{"formula": "Zn₂HgS₃", "sg": "#160", "xc": "DFT-r2SCAN", "mean atomic volume [Å^3/atom]": 22}